DFT results

CdHg2Zn2Te5 (cadmium mercury zinc telluride) (Cm), (010) facet, 4.4 Å film | PET-OMat-S (machine-learned potential) | γ_surf: 0.12 J/m2
stishovite (silicon(IV) oxide), (001) facet, 6.7 Å film | PW91 (remark: doubtful: it includes the strain energy of another functional's geometry) | γ_surf: 2.69 J/m2; vs observed: SiO2 (amorphous, fused silica): mean surface energy = 0.3 J/m² (approximate, solid-vapour)
NbSiC2(10-10) slab (P63mc), 13.7 Å film | MACE-MPA-0 (machine-learned potential) | γ_surf: 1.48 J/m2
Ca2NH (dicalcium nitride hydride) (P-3m1), (10-10) facet, 9.0 Å film | DFT (PBEsol) | γ_surf: 0.84 J/m2
LaY (R-3m), (10-10) surface, 7.4 Å film | LDA (VWN) (remark: doubtful: it includes the strain energy of another functional's geometry) | γ_surf: 1.08 J/m2
FeNiB2 (iron nickel boride) (Amm2), (010) facet, 7.1 Å film | PET-OMat-S (machine-learned potential) | γ_surf: 2.85 J/m2
fcc indium metal(001) slab, 21.6 Å film | PW91 (remark: doubtful: it includes the strain energy of another functional's geometry) | γ_surf: 0.26 J/m2; vs observed: In (I4/mmm): mean surface energy = 0.6 J/m²
monoclinic ZrO2 (P21/c), (010) surface, 5.2 Å film | DFT (PBEsol) | γ_surf: 2.42 J/m2; vs observed: ZrO2 (monoclinic, P21/c): mean surface energy = 2.9 J/m² (surface enthalpy, hydrated surface, averaged over facets, calorimetry on nanoparticles)
rock-salt titanium(III) nitride(110) slab, 7.4 Å film | DFT (r2SCAN) (remark: doubtful: it includes the strain energy of another functional's geometry) | γ_surf: 3.04 J/m2
heazlewoodite (trinickel disulphide), (0001) facet, 4.7 Å film | DFT (PBE) (remark: doubtful: it includes the strain energy of another functional's geometry) | γ_surf: 1.18 J/m2
InGa2As2Sb(11-20) slab (P3m1), 6.3 Å film | PET-OMAD-S (machine-learned potential) | γ_surf: 0.53 J/m2
Fe-Co-Ni compound Fe3Co2Ni (Cmmm), (010) facet, 17.5 Å film | r2SCAN+rVV10 (remark: doubtful: it includes the strain energy of another functional's geometry) | γ_surf: 2.87 J/m2